DFT results

Calculations on SbOCl (space group P4/nmm, tetragonal) (with the lattice vectors of GdOCl) with DFT (PBEsol) yield a ⟨d_NN⟩ of 2.511 angstrom and a mean distance d_avg of the 4 nearest atoms from the Sb site of 2.263 angstrom.